compound; symmetry; theory; remark; theoretical bandgap [eV]; measured
MgBeSe2; P3m1; r²SCAN+rVV10; -; 2.6; -
Te5Se; P2/c; hybrid DFT (HSE06); -; 1.1; -
rock-salt dysprosium antimonide; -; DFT (r2SCAN); 4f levels left out; 0.0; -
Zr4BeB7; Cmm2; DFT (r2SCAN); -; 0.0; -
Hf2Rh5PtB; I4mm; DFT (r2SCAN); -; 0.0; -
Tl2SnTe5; I4/mcm; hybrid DFT (HSE06); -; 0.3; Tl2SnTe5 (phase not stated): band gap 0.25 eV (Seebeck curve shape)
Sr2CoSbO6; P-1; r²SCAN+U; -; 1.6; -
K2OsO2F4; I4/mmm; hybrid DFT (HSE06); -; 3.1; -
Zn4TeS3; I-42m; r²SCAN+rVV10; -; 2.1; -
Y3Zr9Pt9Au3Sb16; P1; hybrid DFT (HSE06); -; 0.9; -
CoAl5(BO3)6; P-3; an optimally tuned hybrid; -; 6.0; -
SiF2 (silicon difluoride); Cmcm; hybrid DFT (HSE06); -; 3.0; -